First-principles data

* Hf$_2$ZrMoPb$_2$ (space group Immm): DFT (PBEsol) lowest optical phonon at the zone centre (negative if imaginary) 38.07 cm⁻¹
* Ru2GeSi (space group P4/mmm): PET-OMat-S (machine-learned potential) lowest optical phonon at the zone centre (negative if imaginary) 95.17 cm⁻¹
* TiVSi4 (space group F222): MACE-MPA-0 (machine-learned potential) lowest optical phonon at the zone centre (negative if imaginary) 187.8 cm⁻¹
* Ga$_3$Sn (space group Cm): PET-OMat-S (machine-learned potential) lowest optical phonon at the zone centre (negative if imaginary) 55.42 cm⁻¹
* In$_4$Te$_2$SeS (space group Pm): MACE-MPA-0+D3(BJ) (machine-learned potential) lowest optical phonon at the zone centre (negative if imaginary) 37.43 cm⁻¹
* Ta$_2$W$_3$Mo (space group Cmm2): PET-OMat-S (machine-learned potential) lowest optical phonon at the zone centre (negative if imaginary) 57.31 cm⁻¹
* Ag$_2$CuAl (space group P3m1): DFT (PBEsol) lowest optical phonon at the zone centre (negative if imaginary) 62.57 cm⁻¹
* W$_3$Ge$_2$Si$_4$ (space group C2/m): MACE-MPA-0 (machine-learned potential) lowest optical phonon at the zone centre (negative if imaginary) 125.9 cm⁻¹
* In$_2$GaTe$_3$ (space group Immm): DFT-LDA lowest optical phonon at the zone centre (negative if imaginary) 43.18 cm⁻¹
* Fe2Co2PtNi (space group Amm2): PET-OMat-S (machine-learned potential) lowest optical phonon at the zone centre (negative if imaginary) 122.7 cm⁻¹
* WMoSi$_4$ (space group Cmmm): DFT (PBEsol) lowest optical phonon at the zone centre (negative if imaginary) 174.8 cm⁻¹
* RuPt$_4$ (space group I4/mmm): PET-MAD-S 1.6 (machine-learned potential) lowest optical phonon at the zone centre (negative if imaginary) 55.73 cm⁻¹
* In$_2$Ga$_3$As$_5$ (space group C2): PET-OMat-S (machine-learned potential) lowest optical phonon at the zone centre (negative if imaginary) 65.27 cm⁻¹
* RuIrSi$_2$ (space group P4/mmm): PET-OMAD-S (machine-learned potential) lowest optical phonon at the zone centre (negative if imaginary) 95.73 cm⁻¹
* Ta$_3$Ge$_2$Si$_4$ (space group C222): PET-OMat-S (machine-learned potential) lowest optical phonon at the zone centre (negative if imaginary) 97.54 cm⁻¹
* Ge3STe2 (space group Cm): DFT (PBEsol) lowest optical phonon at the zone centre (negative if imaginary) 52.09 cm⁻¹
* TaNbCN (space group Imm2): PET-MAD-S 1.6 (machine-learned potential) lowest optical phonon at the zone centre (negative if imaginary) 126.4 cm⁻¹
* Au$_3$AgIn (space group P3m1): DFT (PBE) lowest optical phonon at the zone centre (negative if imaginary) 41.18 cm⁻¹
* SnSi$_4$C$_3$Ge$_2$ (space group P3m1): DFT (PBEsol) lowest optical phonon at the zone centre (negative if imaginary) 51.85 cm⁻¹
* Ti$_2$GaAl (space group Pmmm): DFT (PBEsol) lowest optical phonon at the zone centre (negative if imaginary) 148.2 cm⁻¹
* MgCd$_4$Se$_3$Te$_2$ (space group R3m): DFT (PBEsol) lowest optical phonon at the zone centre (negative if imaginary) 21.55 cm⁻¹
* Ta$_2$W$_2$TiC$_5$ (space group I4/mmm): PET-MAD-S 1.6 (machine-learned potential) lowest optical phonon at the zone centre (negative if imaginary) 68.80 cm⁻¹
* TiNbO$_4$ (space group P$\bar{4}$2$_1$m): DFT (PBE) lowest optical phonon at the zone centre (negative if imaginary) 105.8 cm⁻¹
* Mg5S4Te (space group R-3m): MACE-MPA-0 (machine-learned potential) lowest optical phonon at the zone centre (negative if imaginary) 60.41 cm⁻¹